Relaxed structures from a DFT study of Ru(acac)3 adsorbed on Ru(0001) precovered with 15.7 Si per nm²

They can include metastable forms and reference structures, such as a clean host or a free molecule. Learned potentials proposed many of the starting structures, and made any amorphous part.

A slab (C15H21O6Ru101Si25, net moment 0.6 μB), relaxed in rev-vdW-DF2 with the first 50 atoms held:
168
Lattice="13.5531 0 0 -6.7765 11.7373 0 0 0 30" pbc="T T F"
Ru 0 1.565 6
Ru 2.711 1.565 6
Ru 5.421 1.565 6
Ru 8.132 1.565 6
Ru 10.842 1.565 6
Ru -1.355 3.912 6
Ru 1.355 3.912 6
Ru 4.066 3.912 6
Ru 6.777 3.912 6
Ru 9.487 3.912 6
Ru -2.711 6.26 6
Ru 0 6.26 6
Ru 2.711 6.26 6
Ru 5.421 6.26 6
Ru 8.132 6.26 6
Ru -4.066 8.607 6
Ru -1.355 8.607 6
Ru 1.355 8.607 6
Ru 4.066 8.607 6
Ru 6.776 8.607 6
Ru -5.421 10.955 6
Ru -2.711 10.955 6
Ru 0 10.955 6
Ru 2.711 10.955 6
Ru 5.421 10.955 6
Ru 1.355 0.782 8.138
Ru 4.066 0.782 8.138
Ru 6.777 0.782 8.138
Ru 9.487 0.782 8.138
Ru 12.198 0.782 8.138
Ru 0 3.13 8.138
Ru 2.711 3.13 8.138
Ru 5.421 3.13 8.138
Ru 8.132 3.13 8.138
Ru 10.843 3.13 8.138
Ru -1.355 5.477 8.138
Ru 1.355 5.477 8.138
Ru 4.066 5.477 8.138
Ru 6.777 5.477 8.138
Ru 9.487 5.477 8.138
Ru -2.711 7.825 8.138
Ru 0 7.825 8.138
Ru 2.711 7.825 8.138
Ru 5.421 7.825 8.138
Ru 8.132 7.825 8.138
Ru -4.066 10.172 8.138
Ru -1.355 10.172 8.138
Ru 1.355 10.172 8.138
Ru 4.066 10.172 8.138
Ru 6.777 10.172 8.138
Ru 0.012 1.562 10.24
Ru 2.712 1.552 10.245
Ru 5.407 1.562 10.246
Ru 8.14 1.579 10.236
Ru 10.84 1.569 10.225
Ru 1.346 3.922 10.24
Ru 4.071 3.911 10.236
Ru 9.491 3.911 10.24
Ru -2.708 6.258 10.248
Ru 2.713 6.26 10.25
Ru -4.065 8.605 10.212
Ru 6.764 8.6 10.246
Ru -0.003 10.947 10.229
Ru 2.711 10.949 10.204
Ru -5.423 10.962 10.24
Ru -2.709 10.954 10.245
Ru 5.424 10.953 10.226
Ru -1.358 3.915 10.258
Ru 6.785 3.92 10.273
Ru 8.108 6.246 10.253
Ru -0.005 6.276 10.287
Ru 5.436 6.266 10.279
Ru -1.332 8.595 10.268
Ru 1.331 8.596 10.262
Ru 4.088 8.606 10.257
Ru 9.494 0.755 12.326
Ru -2.737 7.847 12.34
Ru 8.156 7.849 12.334
Ru -4.073 10.149 12.329
Ru 4.057 10.204 12.334
Ru 6.785 0.778 12.351
Ru 12.209 0.787 12.368
Ru 0.008 3.118 12.406
Ru 2.706 3.126 12.365
Ru 5.413 3.106 12.416
Ru 10.86 3.1 12.429
Ru 1.363 5.472 12.444
Ru 4.066 5.46 12.4
Ru 9.481 5.471 12.392
Ru 2.722 7.826 12.375
Ru -1.328 10.187 12.406
Ru 1.389 10.2 12.354
Ru 6.77 10.188 12.407
Ru 1.361 0.778 12.454
Ru 4.062 0.755 12.475
Ru 8.166 3.107 12.462
Ru -1.388 5.471 12.466
Ru 6.79 5.465 12.544
Ru 0.009 7.834 12.581
Ru 5.427 7.875 12.57
Si 8.283 6.479 14.335
Si -1.641 8.719 14.335
Si 1.636 8.841 14.331
Si 5.394 1.354 14.431
Si 8.254 1.39 14.373
Si 10.759 1.398 14.359
Si 0.033 1.498 14.448
Si 2.712 1.611 14.423
Si 6.777 3.449 14.37
Si 3.99 3.846 14.355
Si 1.371 3.876 14.417
Si 9.613 3.93 14.385
Si -0.065 5.97 14.391
Si 2.718 6.273 14.37
Si 5.217 6.342 14.363
Si -2.828 6.42 14.358
Si 7.002 8.692 14.377
Si 4.066 8.855 14.41
Si -2.866 10.818 14.372
Si -5.403 10.89 14.382
Si 0.145 11.02 14.352
Si 5.314 11.034 14.376
Si -1.352 3.727 14.453
Si 6.786 5.311 15.742
Si 0.047 7.869 15.843
H -4.26 9.475 16.656
H 5.397 2.689 16.922
H 3.499 8.365 17.348
H -2.601 9.171 17.286
O 6.465 5.068 17.46
C -3.672 9.118 17.516
H 11.001 3.701 17.681
C 4.989 3.177 17.821
C 5.177 4.645 17.806
H 3.929 2.91 17.927
H -2.124 6.972 17.918
C -4.114 7.74 17.902
O 8.164 7.582 17.963
C -3.163 6.731 18.15
H 3.211 5.246 18.236
C 4.25 5.574 18.151
H -1.36 4.819 18.386
C 3.486 7.985 18.388
H -3.894 9.803 18.352
C -2.354 4.377 18.531
C 4.545 6.939 18.521
C 10.123 5.426 18.581
H 2.483 7.57 18.56
H 5.554 2.788 18.688
O 8.979 5.004 19.014
O 5.663 7.285 19.008
Ru 7.349 6.141 19.094
H 3.683 8.826 19.064
H 11.184 3.77 19.447
O 6.563 4.713 20.28
O 8.109 7.18 20.587
C 6.847 4.616 21.529
H 6.703 2.489 21.718
C 8.144 6.751 21.802
H 5.202 3.355 22.078
C 6.294 3.388 22.203
C 7.59 5.551 22.271
H -3.678 7.865 22.391
C 8.852 7.682 22.751
H 8.336 8.653 22.769
H 6.534 3.357 23.272
H 7.724 5.337 23.33
H 8.892 7.278 23.769
